Computed values

[r²SCAN+rVV10] perovskite KNbO3, (110) film at +2% biaxial strain, space group Cm (remark: not checked against measurements; functionals give different space groups; one mode may be slightly unstable): mean distance between potassium and its coordinating neighbours = 2.849 angstrom, min. K bond length = 2.757 angstrom, effective coordination number (ECN) of potassium = 11.7, largest deviation of K from its ideal lattice site = 0.13 angstrom, mean distance between niobium and its coordinating neighbours = 1.963 angstrom, min. Nb bond length = 1.871 angstrom